Calculations on HfScTa₂Ga₂ (space group Imma) with SG4 (remark: doubtful) yield a mixing energy relative to ScTaGa and HfTaGa in the P4/nmm structure of 17.62 meV per atom.